At the scalar-relativistic r²SCAN level, the Ir–Ir pair (neutral atoms, isolated) (lowest-energy spin-unrestricted solution found) shows a ⟨S²⟩ at 1 Å of 2.49, a ⟨S²⟩ at 1.1 Å of 2.01, a ⟨S²⟩ at 1.2 Å of 0.00, a ⟨S²⟩ at 1.3 Å of 0.00, a ⟨S²⟩ at 1.4 Å of 0.00 and a ⟨S²⟩ at 1.5 Å of 0.00.
According to r²SCAN+rVV10, an isolated Mo adatom on Cu(111) with 25% Si in the top layer (remark: this method missed its lab check on metal adatoms; functionals disagree on its spin; the added element's arrangement is assumed) has an E<sub>ads</sub> (vs. isolated atom, negative = bound) of -2.521 eV.
According to B3LYP-D4/C-PCM, the second transition state in the aqueous cleavage of the Si-H bond of Si(GeH3)(SiH3)2-H (a cluster model of SiGe) by OH⁻ (3 further explicit waters, etchant at 1 mol/L, associative path; at this point: Si-H breaks and H transfer) has a Si–H(leaving group) distance of 2.456 Å and an imaginary frequency (absolute value) of 186 cm-1.
At the PBEsol on HSE06 geometries level, V<sub>Ge</sub> in diamond-cubic germanium (at the measured lattice, charge -1, spin 1/2, about Cs symmetry, nucleus: Ge with 4 Ge at 2.45 to 2.47 Å, 4.2 Å from the atom with the most spin, mean of 2 alike) (remark: probably depends on the cell's size; sensitive to the k-mesh; rough, as it's sensitive to the k-mesh; the isotropic part lacks core polarization) shows an isotropic ⁷³Ge hyperfine constant of -6.17 MHz and an anisotropic ⁷³Ge hyperfine coupling constant b (A∥ = a + 2b) of -1.84 MHz.
At the r²SCAN + spin-orbit coupling level, B2 YCu (r2SCAN lattice parameters and atomic positions) shows a mean Fermi velocity v<sub>F</sub> of 6.58 ×10⁵ m/s.
At the r²SCAN on r²SCAN+rVV10 geometries level, an m-HfO<sub>2</sub> (-111) slab in vacuum (P21/c, 5 cation layers) (NH<sub>3</sub> uptake: 1 per 44 Å² per face) (remark: not checked against measurements; sensitive to the arrangement of H) shows an abs. face-to-face vacuum-level offset of 0.00 eV.
At the r²SCAN ΔSCF on r²SCAN+rVV10 geometries level, a C atom (bonded to 2 H, N and C; one of 2 alike) of intact adsorbed trimethyl(pyrrolidino)silane on bare Ru(0001) slab (surface concentration Γ = 0.99 nm⁻²) (remark: not checked against measurements) shows a core-level C 1s binding-energy shift (relative to C bonded to 2 H, N and C in gaseous SiMe3(NC4H8), after adding the adsorbate-free surface's work function) of -0.38 eV, an initial-state part of the C 1s shift (relative to C bonded to 2 H, N and C in gaseous SiMe3(NC4H8), after adding the adsorbate-free surface's work function) of 2.08 eV and a final-state (screening) part of the C 1s shift (relative to C bonded to 2 H, N and C in gaseous SiMe3(NC4H8), after adding the adsorbate-free surface's work function) of -2.46 eV.
At the PBE0-D3(BJ)//ωB97X-D3(BJ) level, I⁻ formation from gaseous SnBrI<sub>3</sub> by electron-induced ion-pair dissociation, leaving SnBrI<sub>2</sub>⁺ (remark: not checked against measurements) shows a minimum energy thermochemically required for the reaction at 0 K of 7.19 eV.
At the DFT-r2SCAN level, the bcc Mo(110) / 7 atomic planes of Ta-terminated rock-salt TaN(111) / fcc Cu(111) junction (bottom-to-top order, 10:9:12 commensurate interface supercell (surface cells per layer), max. strain 3.8%, layer-to-layer twist of close-packed rows 0°, then 29°) (remark: this method missed its lab check; an idealized interface; a lower structure may exist) shows a work of adhesion per unit area between the lower molybdenum crystal and TaN of 6.00 J m⁻² and an interface work of adhesion, TaN/top Cu of 3.97 J m⁻².
According to rev-vdW-DF2, the AlH<sub>2</sub>(Me-amd) fragment at the Al/Co-terminated CoAl (110) surface (Me-amd: N,N'-dimethylacetamidinate) (remark: this method missed its lab check on binding energies) has a Gibbs free energy change on adsorption (harmonic) at 200 °C and 10 Pa of -2.36 eV, a Gibbs free energy change on adsorption (harmonic) at 300 °C and 10 Pa of -2.09 eV and a Gibbs free energy change on adsorption (harmonic) at 400 °C and 10 Pa of -1.83 eV.
At the DD-RSH-CAM level, Sb on S's site in 2H-MoS2 (space group P63/mmc) (remark: this method missed its lab check) shows a maximum stable charge state of 0.00 e and a lowest thermodynamically stable charge state of -1 e.
At the r²SCAN+rVV10 level, rutile-structured TiO<sub>2</sub> with Al-for-Ti and F-for-O substitutions (1 and 1, respectively, per 8-f.u. supercell) ((110) film, biaxial strain ε = 0%, minimum-energy configuration among those sampled, Cm space group) (remark: not checked against measurements) shows an average distance from Al to its bonded neighbors of 1.902 Å, a shortest bond distance involving aluminum of 1.882 Å, an ECN of Al of 6, a maximum displacement of aluminum atoms from their ideal sites of 0.03 Å, an average distance from Ti to its bonded neighbors of 1.940 Å and a shortest bond distance involving titanium of 1.793 Å.